Crystal & Space group & Theory & Result \\
\hline
Mg$_{2}$Cu & Fddd & r2SCAN+rVV10 & density ρ 3.53 g/cm³; energy relative to competing phases -24 meV/atom; cohesive energy of the solid 2.67 eV/atom; Fermi-level density of states 0.28 per eV per atom \\
NaAlI$_{4}$ & Pmn2$_{1}$ & r2SCAN+rVV10 & density ρ 3.86 g/cm³; energy relative to competing phases 27 meV/atom; cohesive energy of the solid 2.77 eV/atom \\